Calculated properties

Formula & Case & Functional & Remark & Relaxed final depth of the retained Kr beneath the highest host atom (above = negative) [Å] & Distance from the Kr that stays to the nearest Si atom (after relaxing) [Å] & Post-relaxation number of broken bonds between the remaining slab atoms & Number of new slab bonds among the atoms that stay, after relaxing \\
\hline
clean (100) surface of silicon with buckled dimers in a p(2×2) arrangement & one impact of a neutral 50 eV Kr atom, incident along the normal, aimed at a point 0.1 Å from the highest Si atom, on a line that passes 0.10 Å from Si at the top and 1.82 Å from Si 1.4 Å below the top, slab at 0 K & r²SCAN molecular dynamics & not checked against measurements; the slab is thin for this impact; not converged with the k-mesh; one trajectory, not a mean & 3.9 & 2.75 & 11 & 20 \\